r2SCAN on r2SCAN+rVV10 geometries predicts that one HCl molecule in bridged organosilica glass (SiCOH) with 25% CH2 and 75% O bridges (simulated as Si32C16O48H32) (lowest-energy site in one cell, centered 2.99 Å from the nearest atom of the pristine glass, shortest contact H–O 1.77 Å) (remark: not checked against measurements; the glass is a bond-switching model) has a gas insertion energy E_ins (w.r.t. the free gas, negative for binding) of -0.32 eV.
optB86b-vdW on r2SCAN geometries gives Na substituting for Si in tungsten silicide in No. 139 (remark: not checked against measurements; may not be converged with the cell's size) a solution energy of Na relative to bulk Na and bulk Si of 3.14 eV.
r2SCAN on rescaled RPBE geometries gives interstitial N in Co in P63/mmc (ferromagnetic, most stable site, N next to 6 Co, N taken from N2 gas) (remark: the same calculation in RPBE missed its lab check on heats of solution; this functional tends to overestimate metals' moments) a dissolution energy neglecting zero-point vibrations of 0.73 eV and a dissolution energy with RPBE zero-point correction of 0.76 eV.
HSE06 on r2SCAN geometries gives an extra Sn atom in fluorosilicate glass (SiOF) with 7% F (charge +1, Fermi level at mid-gap, mean over cells' lowest sites) (remark: not checked against measurements; the glass is a bond-switching model) a solution energy relative to an isolated Sn atom of -1.07 eV.
DD-PBE0 on r2SCAN geometries gives an interstitial Mg in fluorinated silica glass (SiOF) containing 7% F (charge state +1, EF at midgap, averaged over the lowest-energy site of each cell) (remark: not checked against measurements; the glass is a bond-switching model) a solution energy relative to an isolated Mg atom of -1.49 eV.
r2SCAN predicts that interstitially incorporated La in amorphous SiO2 (q = 0, ensemble mean over amorphous models, lowest-energy site in each) (remark: not checked against measurements; a learned potential made the glass) has a formation energy in the La-rich limit (bulk La reference) of 0.04 eV and a solution energy relative to an isolated La atom of -3.89 eV.
optB86b-vdW on r2SCAN geometries predicts that Cu substituting for Si in moly disilicide in No. 139 (chemical potentials bounded by the elemental phases or spontaneous vacancy formation, competing compounds not considered) (remark: not checked against measurements; may not be converged with the cell's size) has a defect formation energy of dissolved Cu, Mo-rich chemical potentials, bulk Cu reference of 0.63 eV and a defect formation energy of dissolved Cu, Si-rich chemical potentials, bulk Cu reference of 1.32 eV.
r2SCAN predicts that one N atom captured by the Cu monovacancy in copper dialuminide in No. 140 (N coordinated by 4 Al, vacancy formation energy included, N from NH3 releasing H2, removed Cu referenced to elemental Cu) (remark: not checked against measurements) has a dissolution energy neglecting zero-point vibrations of 0.44 eV and a solution energy E_sol including zero-point energy of 0.02 eV.
RPBE on r2SCAN geometries gives Ni substituting for N in Ta4N3 in No. 139 (ordered alloy, lowest-energy inequivalent site, rich limits from the pure elements or spontaneous vacancy formation, competing phases ignored) (remark: not checked against measurements) a defect formation energy of dissolved Ni, Ta-rich chemical potentials, bulk Ni reference of 2.71 eV and a defect formation energy of dissolved Ni, N-rich chemical potentials, bulk Ni reference of 2.82 eV.
r2SCAN+rVV10 on rescaled r2SCAN geometries predicts that an interstitial O atom in gold dialuminide in No. 225 (preferred site, O with 2 Al nearest neighbors, H2O as O source and H2 as by-product) (remark: not checked against measurements) has a dissolution energy neglecting zero-point vibrations of 0.58 eV and a solution energy including r2SCAN zero-point energy of 0.35 eV.
HSE06 on r2SCAN geometries predicts that an extra Ca atom in amorphous SiOₓ with x = 1.5 (charge 0, mean over cells' lowest sites) (remark: not checked against measurements; the glass is a bond-switching model; charge or spin leaves the guest in some cells; the glass settled further in some cells) has a solution energy relative to an isolated Ca atom of -1.68 eV.
RPBE on rescaled r2SCAN geometries predicts that one phosphorus atom captured by a single vacancy in copper in No. 225 (vacancy creation plus P insertion from a P2 gas reservoir, P–Cu coordination number 12) (remark: not checked against measurements) has a dissolution energy neglecting zero-point vibrations of -0.41 eV and a solution energy including r2SCAN zero-point energy of -0.40 eV.
r2SCAN+rVV10 on rescaled r2SCAN geometries predicts that an interstitial H atom in elemental rhodium in No. 225 (H absorbed from H2 gas into its preferred site, coordinated to 6 Rh) has a dissolution energy neglecting zero-point vibrations of 0.24 eV and a solution energy including r2SCAN zero-point energy of 0.22 eV.
optB86b-vdW on r2SCAN geometries gives Sn on Si's site in Ti5Si3 in P63/mcm (remark: not checked against measurements) a solution energy of Sn relative to bulk Sn and bulk Si of 1.45 eV.
HSE06 on r2SCAN geometries predicts that an interstitial In atom in hydrogenated amorphous silicon containing 10 at.% hydrogen (charge state +2, EF at midgap, averaged over the lowest-energy site of each cell) (remark: not checked against measurements; a learned potential made the glass; charge or spin leaves the guest in some cells; the glass settled further in some cells) has a solution energy relative to an isolated In atom of -1.09 eV.
PBEsol on r2SCAN geometries gives an isolated Al atom dissolved in bond-switching-generated amorphous SiO2 of standard density (charge state +2, EF at midgap, averaged over the lowest-energy site of each cell) (remark: not checked against measurements; the glass is a bond-switching model) a formation energy in the Al-rich limit (bulk Al reference) of 2.66 eV and a solution energy relative to an isolated Al atom of -1.15 eV.
r2SCAN predicts that one P atom captured by the Ru monovacancy in ruthenium monoaluminide in No. 221 (P coordinated by 7 Ru and 4 Al, one Al displaced from its site onto the Ru sublattice, vacancy formation energy included, P from PH3 with H2 as by-product, removed Ru referenced to elemental Ru) (remark: not checked against measurements) has a dissolution energy neglecting zero-point vibrations of -0.20 eV and a solution energy E_sol including zero-point energy of -0.39 eV.
r2SCAN+rVV10 on r2SCAN geometries gives interstitially incorporated Li in amorphous ZrSiO4 (charge state +1, EF at midgap, averaged over the lowest-energy site of each cell) (remark: not checked against measurements; a learned potential made the glass) a formation energy in the Li-rich limit (bulk Li reference) of -3.07 eV and a solution energy relative to an isolated Li atom of -4.69 eV.
r2SCAN gives one F atom captured by the Ti monovacancy in TiAlN2 in No. 141 (F next to 2 Ti and 5 N and 1 Al, one Al atom moved from its own site to a site of Ti, including the vacancy's formation, F taken from HF with release of H2, removed Ti referred to the pure element) (remark: not checked against measurements) a dissolution energy neglecting zero-point vibrations of 5.41 eV and a solution energy E_sol including zero-point energy of 5.37 eV.
r2SCAN predicts that one C atom captured by the Co monovacancy in cobalt monoaluminide in No. 221 (C with 1 Co and 4 Al neighbors, incl. Co vacancy formation, μ_C from CH4 with H2 as product, μ_Co from pure Co) (remark: not checked against measurements; run without spin, though r2SCAN would give the crystal moments) has a dissolution energy neglecting zero-point vibrations of 5.75 eV and a solution energy E_sol including zero-point energy of 5.17 eV.
r2SCAN on r2SCAN+rVV10 geometries gives one HF molecule in amorphous Si4O5N2 (at one cell's lowest site, centred 2.6 Å from the nearest atom of the undisturbed glass, closest contact H to N 1.62 Å) (remark: not checked against measurements; a learned potential made the glass; for the intact gas, which may also react with the glass) a gas insertion energy E_ins (w.r.t. the free gas, negative for binding) of -0.43 eV.
rev-vdW-DF2 on r2SCAN+rVV10 geometries gives one HF molecule in non-crystalline SiCN hydrogenated to 39 at.% H (cell formula Si36N22C28H54) (lowest-energy site in one cell, centered 1.75 Å from the nearest atom of the pristine glass, shortest contact H–N 1.49 Å) (remark: not checked against measurements; the glass is a bond-switching model; for the intact gas, which may also react with the glass) a gas insertion energy E_ins (w.r.t. the free gas, negative for binding) of -0.73 eV.
PBEsol on rescaled r2SCAN geometries gives interstitial F in W in Im-3m (most stable site, F next to 4 W, F taken from F2 gas) (remark: not checked against measurements) a dissolution energy neglecting zero-point vibrations of 2.92 eV and a solution energy including r2SCAN zero-point energy of 2.99 eV.
HSE06 on r2SCAN geometries predicts that an extra Al atom in organosilicate glass (SiCOH) with two methyl groups to three Si (charge +1, Fermi level at mid-gap, mean over cells' lowest sites) (remark: not checked against measurements; the glass is a bond-switching model) has a solution energy relative to an isolated Al atom of -2.80 eV.
r2SCAN gives interstitially incorporated Cu in amorphous ZnSnO3 (charge state +2, EF at midgap, averaged over the lowest-energy site of each cell) (remark: not checked against measurements; a learned potential made the glass) a formation energy in the Cu-rich limit (bulk Cu reference) of -0.54 eV and a solution energy relative to an isolated Cu atom of -4.44 eV.
RPBE on r2SCAN geometries predicts that Ta on Si's site in TiSi2 in Fddd (remark: not checked against measurements) has a solution energy of Ta relative to bulk Ta and bulk Si of 1.48 eV.
r2SCAN+rVV10 gives one CH4 molecule in a-SiO2 (lowest-energy site in one cell, centered 3 Å from the nearest atom of the pristine glass, shortest contact H–O 2.44 Å) (remark: not checked against measurements; a learned potential made the glass) a gas insertion energy E_ins (w.r.t. the free gas, negative for binding) of -0.26 eV and a zero-point correction to the dissolution energy of 0.06 eV.
PBE0-D3(BJ) on r2SCAN+rVV10 geometries predicts that one triplet O2 molecule in Si22C22O33H66 model of organosilicate glass (SiCOH) with a methyl-to-silicon ratio of 1 (lowest-energy site in one cell, centered 2.47 Å from the nearest atom of the pristine glass, shortest contact O–H 2.75 Å) (remark: not checked against measurements; the glass is a bond-switching model; the search can miss sites where the gas takes an electron or reacts) has a gas insertion energy E_ins (w.r.t. the free gas, negative for binding) of -0.15 eV.
PBEsol on r2SCAN geometries predicts that interstitially incorporated Al in amorphous TiSi (initial guess: largest voids, structure relaxed, mean across sites) (remark: not checked against measurements; a learned potential made the glass) has a formation energy in the Al-rich limit (bulk Al reference) of 0.59 eV.
optB86b-vdW on r2SCAN geometries gives Cu on a lattice site in titanium in No. 194 (remark: not checked against measurements) a Cu defect formation energy (reference: elemental bulk Cu) of 0.11 eV.
r2SCAN predicts that an extra Ge atom in amorphous Ta2N (relaxed from the largest voids, mean over sites) (remark: not checked against measurements; a learned potential made the glass; the glass settled further at some sites) has a formation energy in the Ge-rich limit (bulk Ge reference) of -0.34 eV.
r2SCAN predicts that interstitially incorporated Ir in amorphous TiN (initial guess: largest voids, structure relaxed, mean across sites) (remark: not checked against measurements; a learned potential made the glass) has a formation energy in the Ir-rich limit (bulk Ir reference) of 0.89 eV.